Computed values

Neutral antisite As on the Se sublattice (site 2 of 3) in Y$_{6}$AsSe$_{5}$ in C2/m (36-atom host supercell) was studied in HSEsol, where its density of states within about 0.4 eV of the Fermi level equals 0.376 states/eV per atom.

Within TASK, CoNi2Sb in P4/mmm is found to have a density of states within about 0.4 eV of the Fermi level of 0.838 states/eV per atom.

Within BEEF-vdW, NiAs-type TiS is found to have a density of states within about 0.4 eV of the Fermi level of 0.650 states/eV per atom.

Within HISS, Ta11W in Cmmm is found to have a density of states within about 0.4 eV of the Fermi level of 0.930 states/eV per atom.

A neutral Ta monovacancy in WTaSi$_{4}$ in C2/m (36-atom host supercell) was studied in DFT (PBEsol), where its density of states within about 0.4 eV of the Fermi level equals 0.296 states/eV per atom.

Within r2SCAN meta-GGA, a neutral Ba monovacancy in SnScBa$_{2}$O$_{6}$ in Fm$\bar{3}$m (30-atom host supercell) is found to have a density of states within about 0.4 eV of the Fermi level of 0.853 states/eV per atom.

A Mg substitutional on Sc (next to 12 Al, 3 La and 1 Sc) in Al$_{8}$Sc$_{3}$La in Cm (1-in-9 replacement) was studied in r²SCAN+SOC, where its density of states within about 0.4 eV of the Fermi level equals 0.524 states/eV per atom.

Within DFT (PBEsol), a S substitutional on Se (site 1 of 2) in Sc$_{8}$As$_{3}$PSe$_{4}$ in R$\bar{3}$m (1-in-8 replacement) is found to have a density of states within about 0.4 eV of the Fermi level of 0.395 states/eV per atom.

Cd substituting for Zn in YCuZn in P31m (1 in 9) was studied in DFT (PBEsol), where its density of states within about 0.4 eV of the Fermi level equals 0.699 states/eV per atom.

Bi$_{4}$Rh$_{15}$NiMg$_{20}$ in I4mm was studied in r2SCAN meta-GGA, where its density of states within about 0.4 eV of the Fermi level equals 0.454 states/eV per atom.

Neutral antisite Ca on the Sn sublattice in Sn$_{3}$CaBa$_{4}$O$_{12}$ in Im$\bar{3}$m (40-atom host supercell) was studied in HSE06 hybrid DFT, where its density of states within about 0.4 eV of the Fermi level equals 0.659 states/eV per atom.

Within r²SCAN+D3(BJ), Lu2In4C3At6 in C2/m is found to have a density of states within about 0.4 eV of the Fermi level of 0.146 states/eV per atom and an energy of mixing from Lu2CAt2 and In2CAt2 in the P-3m1 structure of -10.52 meV/atom.

Ni$_{2}$Co$_{8}$Fe$_{3}$ in C2/m was studied in DFT (PBEsol) (remark: doubtful), where its density of states within about 0.4 eV of the Fermi level equals 1.113 states/eV per atom.

Within rVV10, a Zn substitutional on Hg in InHgCl in I4/mmm (x_Zn = 10%) (remark: doubtful: the k-mesh, or the interpolation on it, may be too coarse) is found to have a density of states within about 0.4 eV of the Fermi level of 0.095 states/eV per atom.

Ni$_{2}$B in Pnma was studied in MS1, where its density of states within about 0.4 eV of the Fermi level equals 0.600 states/eV per atom.

InTi$_{2}$N in P6$_{3}$/mmc was studied in rev-vdW-DF2, where its density of states within about 0.4 eV of the Fermi level equals 0.536 states/eV per atom.

FeCoHfSi2 in I-4m2 was studied in DFT-LDA, where its density of states within about 0.4 eV of the Fermi level equals 0.582 states/eV per atom.

Within r²SCAN+rVV10, an Ag substitutional on Co in Heusler Co$_{2}$FeGe in Fm$\bar{3}$m (1-in-16 replacement) is found to have a density of states within about 0.4 eV of the Fermi level of 0.306 states/eV per atom, a spin polarisation near the Fermi level of -1.42 %, a net spin moment of the cell of 46.06 μB and a largest spin moment on one atom of 3.142 μB.

A neutral Al monovacancy (6-fold site) in Al$_{7}$Ag$_{2}$La$_{2}$Sr in C2/m (36-atom host supercell) was studied in HSE06 hybrid DFT, where its density of states within about 0.4 eV of the Fermi level equals 0.393 states/eV per atom.

Within r²SCAN+SOC, AuCaBa$_{3}$ in R$\bar{3}$m is found to have a density of states within about 0.4 eV of the Fermi level of 1.228 states/eV per atom.

A Cu substitutional on Rh in InCoRhHf in I$\bar{4}$m2 (1-in-8 replacement) was studied in DFT (PBEsol), where its density of states within about 0.4 eV of the Fermi level equals 0.564 states/eV per atom, its spin polarisation near the Fermi level equals -0.20 %, its net spin moment of the cell equals 0.115 μB and its largest spin moment on one atom equals 0.978 μB.

A Cl substitutional on S in Zr$_{2}$S in P$\bar{3}$m1 (1-in-9 replacement) was studied in GFN1-xTB (tight binding), where its density of states within about 0.4 eV of the Fermi level equals 4.188 states/eV per atom.

Within HSE06 hybrid DFT, a neutral Au monovacancy (site 1 of 3) in Al$_{3}$AgAu$_{4}$Ca$_{2}$ in P$\bar{4}$m2 (30-atom host supercell) is found to have a density of states within about 0.4 eV of the Fermi level of 0.353 states/eV per atom.

An As substitutional on S (site 1 of 4) in Mo$_{2}$TaZrS$_{8}$ in P$\bar{6}$m2 (1-in-32 replacement) was studied in GFN1-xTB (tight binding) (remark: doubtful: it relaxed to a cell whose proportions differ from the given one's by over 8%), where its density of states within about 0.4 eV of the Fermi level equals 0.384 states/eV per atom.